With r2SCAN+U+rVV10, we obtain for TlAg₂MnCl₆ (space group P1) a Drude plasma frequency of 0.59 eV, a r.m.s. Fermi speed of 1.56 ×10⁵ m/s, a λ × ρ0 of 237 ×10⁻¹⁶ Ω m², a smallest principal plasma frequency of 0.53 eV, a largest principal value of ωp of 0.67 eV and a product of bulk resistivity and mean free path (ρ0λ) along the optimal axis of 194 ×10⁻¹⁶ Ω m².
With DFT-r2SCAN, we obtain for Ca₂ZnGa₂ (space group C2/m) an unscreened Drude plasma energy of 3.69 eV, an unscreened plasma energy (minimum over polarisation directions) of 3.04 eV, a ħω of the lowest plasmon of 12.51 eV, a plasmonic quality factor −ε1/ε2 at 633 nm of 0.26, an αs (opaque sample) of 41 % and a luminous transmittance of a 10 nm thick film of 27 %.